Computed values

With MACE-MPA-0 (machine-learned potential), we obtain for Se (C2/m, monoclinic) (pressurized to 1.5 GPa) (remark: doubtful: it includes the strain energy of another functional's geometry) an enthalpy with the P3121 phase taken as zero of 59.71 meV per atom.
Calculations on AlSbO4 (C2221, orthorhombic) (pressurized to 1.5 GPa) with WC (remark: doubtful: it includes the strain energy of another functional's geometry) yield an enthalpy with the P3121 phase taken as zero of 24.02 meV per atom.
Calculations on stishovite (SiO2) (P42/mnm, tetragonal) (pressurized to 9 GPa) with PBE+D3(BJ) (remark: doubtful: it includes the strain energy of another functional's geometry) yield an enthalpy with the P3121 phase taken as zero of -118.8 meV per atom.